First-principles data

Tl₃InAt₄ (I4/mmm) by r²SCAN+rVV10 shifted to the HSE06 gap -> n_o(589 nm) 3.23, refractive index n in the crystallographic c direction at λ = 589 nm 3.16
Ca₄Cu₃Zn₂P₅ (P6₃/mmc) by r²SCAN shifted to the HSE06 gap -> n_o(589 nm) 3.88, refractive index n in the crystallographic c direction at λ = 589 nm 3.56
Nb3O7F (Cm) by r²SCAN shifted to the HSE06 gap -> refractive index at 589 nm for light polarized at 6° to a 2.14, RI at 589 nm (along b) 2.16, RI at 589 nm (close to the ab-plane normal) 2.42
C₉H₆FNO₃S (P-1) by r²SCAN+rVV10 shifted to the HSE06 gap -> index of refraction at 25° to the b-axis for a wavelength of 589 nm 1.57, refractive index at 589 nm for light polarized at 29° to a 1.87, refractive index (589 nm, 29° from c) 2.07
C36H30Ge2O2 (P-1) by r²SCAN+rVV10 shifted to the HSE06 gap -> refractive index (589 nm, 31° from c) 1.70, index of refraction at 30° to the b-axis for a wavelength of 589 nm 1.78, refractive index at 589 nm for light polarized at 53° to a 1.82
Mg3FeAl12Si4O24(BO3)4 (Pm) by r²SCAN+U shifted to the HSE06 gap -> RI at 589 nm (close to the ab-plane normal) 1.60, RI at 589 nm (along b) 1.62, refractive index at 589 nm for light polarized at 3° to a 1.63
Bi₂CdTcO₆ (R3) by r²SCAN shifted to the HSE06 gap -> n_o(589 nm) 2.64, refractive index n in the crystallographic c direction at λ = 589 nm 2.53
Tl2BaTe2 (R-3m) by r²SCAN shifted to the HSE06 gap + SOC -> n_o(589 nm) 4.05, refractive index n in the crystallographic c direction at λ = 589 nm 3.54
NaI₃O₈ (P-4) by r²SCAN shifted to the HSE06 gap -> n_o(589 nm) 2.11, refractive index n in the crystallographic c direction at λ = 589 nm 1.92
SrCaMg2Cl8 (P2/m) by r²SCAN+rVV10 shifted to the HSE06 gap -> refractive index (589 nm, 40° from c) 1.70, refractive index at 589 nm for light polarized at 41° to a 1.71, RI at 589 nm (along b) 1.72
CsAuBr₂F (I4/mmm) by r²SCAN shifted to the HSE06 gap + SOC -> n_o(589 nm) 0.60, refractive index n in the crystallographic c direction at λ = 589 nm 1.87
C₈H₇Br₂NO (P2₁/c) by r²SCAN+rVV10 shifted to the HSE06 gap -> refractive index at 589 nm for light polarized at 41° to a 1.61, RI at 589 nm (along b) 2.11, refractive index (589 nm, 43° from c) 2.15